optB88-vdW predicts that the neutral Ge_Sn defect in orthorhombic SnGeSe2 [Pmc2_1, No. 26] (32-atom cell, from the pure elements) has a formation energy of 0.3 eV. DFT-PBE predicts that triclinic Pt3AuAg [P-1, No. 2] has a computed band gap of 0.0 eV. HSE06@PBE predicts that tetragonal CaMgF4 [P4/mmm, No. 123] has a computed band gap of 8.3 eV. DFT-PBE predicts that the Al_Zn defect in trigonal MgZnSe2 [P3m1, No. 156] (1 in 9) has a substitution energy of 0.8 eV.